Within PET-MAD-S 1.6 (machine-learned potential), N5Sc3Y2 (C2/m) is found to have a ΔEf of -2.08 eV per atom.
ordered Ba0.25Sr0.75Al2 (P3m1) was studied in GGA-PBEsol, where its ΔEf equals -0.25 eV per atom.
PbSc2SnO6 (R3) was studied in HSE, where its ΔEf equals -2.49 eV per atom.
HfNi2Pt (P4/mmm) was studied in RPA@r²SCAN, where its ΔEf equals -0.74 eV per atom.
Within r²SCAN, Al3Ca3NbO14Si2 (P321) is found to have a ΔEf of -3.27 eV per atom.
CuNiTa (P-6m2) was studied in MACE-MPA-0 (machine-learned potential), where its ΔEf equals -0.11 eV per atom.
Within SCAN, SrAgSi (P63/mmc) (remark: doubtful: it includes the strain energy of another functional's geometry) is found to have a ΔEf of -0.37 eV per atom.
Within HSE, Ta3VW2 (P4/mmm) is found to have a ΔEf of -0.05 eV per atom.
Within HSE, La4N3 (I4/mmm) is found to have a ΔEf of -1.16 eV per atom.
Within HSE, CsK3O6Pb4 (R3) is found to have a ΔEf of -1.21 eV per atom.
SSeSn (Pmn21) was studied in rVV10, where its ΔEf equals -0.39 eV per atom.
ordered Cr4Al0.5In0.5 (P-1) was studied in HSE (remark: not the ground state; doubtful), where its ΔEf equals 0.94 eV per atom.